When a sheet of PbO (+1% biaxial strain in its plane) is calculated with PBE, the E_vac − E_VBM is 4.5 eV.
We ran PBEsol on Ni2Pt3Co [#12] ((001) in-plane biaxial strain of +1.5%) and found that its volume is 13 Å³ per atom.